Simulation summary

Within rev-vdW-DF2, In4As3N (Pm-3m) (remark: doubtful: the cell and its end members may not have kept one structure) is found to have a mixing energy relative to InN and InAs in the Fm-3m structure of 267.6 meV atom⁻¹.